Computed values

With r2SCAN+rVV10 on rescaled rev-vdW-DF2 geometries, we obtain for Rh in place of one Ni atom 0.7 Å below the Ni-terminated δ-Ni2Si(100) surface (axes b < a < c) (remark: the same calculation in rev-vdW-DF2 missed its lab check on pure metals; the clean slab may be magnetic) a Rh_Ni defect formation energy (μ_Rh from solid Rh, μ_Ni from ferromagnetic bulk Ni) of -0.19 eV.
Calculations on B-for-Pd substitution in amorphous Pd80Si20 (mean over sites) with PBEsol on r2SCAN geometries (remark: not checked against measurements; a learned potential made the glass) yield a substitutional formation energy referenced to bulk B and bulk Pd of 1.29 eV.
Calculations on Sc in place of one Si atom in the top plane of the Mo/Si-terminated tetragonal MoSi2(110) surface with RPBE on rescaled rev-vdW-DF2 geometries (remark: the same calculation in rev-vdW-DF2 missed its lab check on pure metals) yield a formation energy of substitutional Sc on the Si site (referenced to the elemental solids) of -0.32 eV and a ΔE_seg (this site minus the equivalent site at 4.5 Å depth) of -1.57 eV.
Calculations on Bi on W's site in amorphous W4N (mean over sites) with r²SCAN (remark: not checked against measurements; a learned potential made the glass) yield a substitutional formation energy referenced to bulk Bi and bulk W of 2.73 eV.